Calculated properties

At the DFT-PBEsol level, the (100) surface of CoPtNi2 (space group I-4m2) (9.0 Å film) shows a WF of 5.15 eV.
At the DFT-PBEsol level, the (110) facet of V₃Se₄ (space group C2/m) (16.0 Å thick) (remark: not the ground state) shows a WF of 4.75 eV.
At the r²SCAN+rVV10 level, the (100) facet of HfRuNiSi₂ (space group I4̄m2) (7.6 Å thick) shows a WF of 4.67 eV.
At the rev-vdW-DF2 level, the (100) surface of Zr4Ru (space group I4/m) (11.7 Å film) shows a WF of 3.80 eV.
At the hybrid DFT (HSE06) level, the (0001) facet of TaZn₃ (space group P6₃/mmc) (11.1 Å thick) shows a WF of 4.15 eV.
According to DFT-PBEsol, the (100) facet of SrMgAg₅ (space group I4̄m2) (7.2 Å thick) has a WF of 4.05 eV.
At the DFT-PBEsol level, the (110) surface of VRuRhZn (space group F-43m) (6.3 Å film) shows a WF of 4.78 eV.
According to DFT (LDA), the (100) facet of Y₆In₅Ga (space group Cmmm) (7.8 Å thick) has a WF of 4.00 eV.